Calculated properties

1. AlInGa4Te3S3 in No. 8: HSE06+D3 mixing enthalpy with respect to Cm In2Ga4Te3S3 and Cm Al2Ga4Te3S3 -13.36 meV atom⁻¹